Computed values

When (La, Sc) co-substituted perovskite BaTiO3 (1 La on Ba sites and 1 Sc on Ti sites per 8 formula units) (single quasirandom supercell, lattice fixed at its zero-stress parameters, R3m phase, a ≤ b ≤ c in pseudocubic notation, single-domain state at 0 K) is calculated with r2SCAN+rVV10 with PBEsol's Born charges and ε∞ (remark: this method missed its lab check; the cell is polar, so this may be a frozen ferroelectric's response), the smallest principal component of the static permittivity tensor is 35.2, the intermediate principal value of the static permittivity tensor is 62.1 and the highest principal value of the static permittivity tensor is 62.1. When rutile TiO2 with 1 Y for Ti and 1 interstitial Li in 16 formula units (lowest arrangement found, stress-free, space group P1, the ideal rutile cell's axes a ≤ b, single domain at 0 K and fixed strain) is calculated with GGA-PBEsol (remark: the same calculation in r2SCAN+rVV10 missed its lab check; the rutile cell can't hold a distortion that may lower it; undoped rutile TiO2 comes out much too soft), the smallest principal component of the static permittivity tensor is 114, the intermediate principal value of the static permittivity tensor is 118 and the highest principal value of the static permittivity tensor is 271. We ran r2SCAN+rVV10 with PBEsol's Born charges and ε∞ on perovskite LaLuO3 ((111) film at 0% biaxial strain, space group Pnma, pseudocubic axes a ≤ b ≤ c, single domain at 0 K and fixed strain) (remark: not checked against measurements) and found that its smallest principal component of the static permittivity tensor is 25.8, its intermediate principal value of the static permittivity tensor is 28.6 and its highest principal value of the static permittivity tensor is 34.3. When rutile TiO2 with 1 S for O in 16 formula units (stress-free, space group Fmm2, the ideal rutile cell's axes a ≤ b, single domain at 0 K and fixed strain) is calculated with DFT-LDA (remark: the same calculation in r2SCAN+rVV10 missed its lab check; the rutile cell can't hold a distortion that may lower it; a very soft mode makes the permittivity uncertain along one axis; the cell is polar, so this may be a frozen ferroelectric's response; undoped rutile TiO2 comes out much too soft), the smallest principal component of the static permittivity tensor is 57.2, the intermediate principal value of the static permittivity tensor is 367 and the highest principal value of the static permittivity tensor is 444. When anatase TiO2 co-doped with 1 Nd on Ti and 1 F on O sites per 16 formula units (most stable configuration found, cell and ions fully relaxed, P1 symmetry, ideal anatase axes (a ≤ b), single-domain response at fixed strain, T = 0 K) is calculated with DFT-LDA (remark: the same calculation in r2SCAN+rVV10 missed its lab check; the cell is polar, so this may be a frozen ferroelectric's response), the smallest principal component of the static permittivity tensor is 26.0, the intermediate principal value of the static permittivity tensor is 42.0 and the highest principal value of the static permittivity tensor is 71.5. We ran r2SCAN+rVV10 with PBEsol's Born charges and ε∞ on (Sc, F) co-substituted perovskite SrZrO3 (1 Sc on Zr sites and 1 F on O sites per 8 formula units) (lowest-energy config. found, stress = 0, SG P1, pseudocubic a ≤ b ≤ c, single domain, 0 K, const. strain) (remark: this method missed its lab check; the cell is polar, so this may be a frozen ferroelectric's response) and found that its smallest principal component of the static permittivity tensor is 27.9, its intermediate principal value of the static permittivity tensor is 30.8 and its highest principal value of the static permittivity tensor is 33.1. We ran r2SCAN+rVV10 with PBEsol's Born charges and ε∞ on a superlattice built from repeated rutile TiO2/GeO2 (101) bilayers (stress-free stack of alternating 1- and 3-cation-plane slabs, P21/c, ideal rutile coordinate system, evaluated for one domain at 0 K and constant strain) (remark: this method missed its lab check; undoped rutile TiO2 comes out much too soft) and found that its smallest principal component of the static permittivity tensor is 16.6, its intermediate principal value of the static permittivity tensor is 71.2 and its highest principal value of the static permittivity tensor is 76.7. When a rutile cell of 16 TiO2 formula units in which 1 Zn and 2 Sb occupy Ti sites (lowest-energy ordering found, stress-free lattice, symmetry P1, ideal rutile axes chosen so that a ≤ b, single domain, mechanically clamped response at 0 K) is calculated with GGA-PBEsol (remark: the same calculation in r2SCAN+rVV10 missed its lab check; the rutile cell can't hold a distortion that may lower it; a very soft mode makes the permittivity uncertain along one axis; functionals disagree on whether it's polar; the cell is polar, so this may be a frozen ferroelectric's response; undoped rutile TiO2 comes out much too soft), the smallest principal component of the static permittivity tensor is 87.9, the intermediate principal value of the static permittivity tensor is 111 and the highest principal value of the static permittivity tensor is 452.